With rVV10, we obtain for H4GeNCl3 (R3, rhombohedral) (at 1 GPa) (remark: doubtful: it relaxed to a cell whose proportions differ from the given one's by over 8%; without LO-TO splitting) a maximum zone-center phonon frequency (no LO-TO splitting) of 3272 cm-1.
Calculations on intermetallic MnGa (P2_13, cubic) with r2SCAN meta-GGA yield a lowest zone-centre optic mode frequency (negative when imaginary) of 58.36 cm-1.
Calculations on LuAuGe (P63mc) (+2% uniaxial strain along [1-100], other dimensions held) with HSE06 hybrid DFT yield a density of electronic states g(E) within roughly 0.2 eV on either side of the Fermi level of 0.099 states/eV per atom.
With DFT (PBEsol), we obtain for Ca3PBr3 (Pm-3m, cubic) a lowest zone-centre optic mode frequency (negative when imaginary) of 37.56 cm-1, a direction-averaged optical dielectric constant of 5.224, a lattice thermal conductivity (κ_xx + κ_yy + κ_zz)/3 at 300 K of 1.715 W/(m·K), an orientation-averaged phonon thermal conductivity at 300 K for isotopically pure material of 1.733 W/(m·K), a directionally averaged long-wavelength refractive index of 2.285 and an extraordinary minus ordinary refractive index of 0.000.
With r2SCAN meta-GGA, we obtain for intermetallic AlZr (P-3m1, trigonal) an atomic volume of 20.4 A^3/atom.
Calculations on TaIrRhZn (I-4m2) (+1.5% uniaxial strain along [001], other dimensions held) with DFT (PBEsol) yield a density of electronic states g(E) within roughly 0.2 eV on either side of the Fermi level of 0.315 states/eV per atom, a mean Fermi velocity ⟨v_F⟩ of 6.953 10⁵ m/s, a strain energy per atom of 3.664 meV per atom and a σ (uniaxial, tension positive) of 5.161 GPa.
With PET-OMAD-S (machine-learned potential), we obtain for Ga4BiSb3 (P-43m) a polycrystalline shear wave velocity of 1.973 km/s and a Debye temperature Θ_D from the average sound velocity of 212.4 K.
With HSE06 hybrid DFT, we obtain for ruthenium carbide (RuC2) (Immm, orthorhombic) an atomic volume of 9.1 A^3/atom.
With MS-B86bl, we obtain for LiMn3S4F2 (P-3m1) (remark: doubtful: it includes the strain energy of another functional's geometry) an enthalpy of formation of -1.17 eV/atom.
With HSE06 hybrid DFT, we obtain for Cd4SnGeO8 (C2/m, monoclinic) (remark: without LO-TO splitting) a maximum zone-center phonon frequency (no LO-TO splitting) of 648 cm-1.
With PBEsol+DMFT, we obtain for intermetallic V8Pd (I4/mmm, tetragonal) (at 1.5 GPa) a max. long-lived d moment (PM state) of 0.222 Bohr magnetons, a largest instantaneous d-electron local moment of 1.918 Bohr magnetons and a quasiparticle mass enhancement 1/Z of 1.292.
With r²SCAN+rVV10, we obtain for magnesium tungsten nitride (Mg3WN3) (Cmcm, orthorhombic) a density of electronic states g(E) within roughly 0.4 eV on either side of the Fermi level of 0.073 states/eV per atom.
With DFT (PBEsol), we obtain for intermetallic Hf3ScAg4 (I4mm, tetragonal) an enthalpy of formation of -0.16 eV/atom.
Calculations on ReB2-type RuB2 (+2% uniaxial deformation along [0001]) with DFT (PBEsol) yield a lowest zone-centre optic mode frequency (negative when imaginary) of 175.1 cm-1.
With DFT (PBEsol), we obtain for mercury tungsten oxide (Hg2WO4) (C2/c, monoclinic) a max. Γ phonon freq. (computed cell) of 886.6 cm-1.
Calculations on In2Al2SbAs3 (P-4m2, tetragonal) (uniaxial [001] strain of +1.5%, laterally clamped) with DFT-LDA (remark: without LO-TO splitting) yield a maximum zone-center phonon frequency (no LO-TO splitting) of 353 cm-1.